{"formula": "UCo2P2", "sg": "P4/nmm, no. 129", "xc": "r2SCAN", "vibrational free energy F_vib at T = 50 K [meV per atom]": 43, "vibrational free energy F_vib at T = 100 K [meV per atom]": 41, "vibrational free energy F_vib at T = 200 K [meV per atom]": 28, "vibrational free energy F_vib at T = 298 K [meV per atom]": 5, "vibrational free energy F_vib at T = 600 K [meV per atom]": -106, "vibrational free energy F_vib at T = 1000 K [meV per atom]": -311}
{"formula": "Ba4TeSeS2", "sg": "P2/m, no. 10", "xc": "r2SCAN+rVV10", "vibrational free energy F_vib at T = 50 K [meV per atom]": 19, "vibrational free energy F_vib at T = 100 K [meV per atom]": 12, "vibrational free energy F_vib at T = 200 K [meV per atom]": -16, "vibrational free energy F_vib at T = 298 K [meV per atom]": -55, "vibrational free energy F_vib at T = 600 K [meV per atom]": -221, "vibrational free energy F_vib at T = 1000 K [meV per atom]": -501}